Computed values

LDA gives the (101) surface of Co2B (space group I4/mcm) (6.4 Å film) a N(E) within ~0.2 eV of E$_F$ of 1.299 states/eV per atom, a spin polarization near the Fermi level of -57.02 % and a maximum atom-resolved spin moment of 1.108 Bohr magnetons. r²SCAN gives a (100)-oriented film of NbWO$_4$ (thickness ≈ 11 Å, indexed as {110} in the underlying tetragonal cell, S substituted for the outermost O) a N(E) within ~0.2 eV of E$_F$ of 0.501 states/eV per atom. r²SCAN+rVV10 gives the (110) TaC surface (space group F-43m, #216) (17.0 Å slab) a N(E) within ~0.2 eV of E$_F$ of 0.319 states/eV per atom. GGA-PBE gives TaRuN (space group P4/nmm) a N(E) within ~0.2 eV of E$_F$ of 0.722 states/eV per atom, a Voigt–Reuss–Hill shear modulus of 153.8 GPa, a Hill-averaged Young's modulus of 392.6 GPa, a C$_{11}$ of 522.6 GPa, a C$_{12}$ of 245.3 GPa and a C$_{13}$ of 178.6 GPa.